First-principles data

formula & symmetry & case & method & magnetization M [μ_B/atom] \\
\hline
Ba4CoCuO6 & C2/m & - & LDA+U & 0.16 \\
scandium ruthenium cobalt carbide ScRuCo$_{2}$C & P4/mmm, No. 123 & (001)-plane biaxial strain: +2% & optB88-vdW & 0.20 \\
calcium zinc vanadium oxide CaZnVO$_{4}$ & Imma, No. 74 & - & r2SCAN+D3(BJ)-ATM & 0.14 \\
vanadium(IV) oxide(R) & - & - & WC & 0.33 \\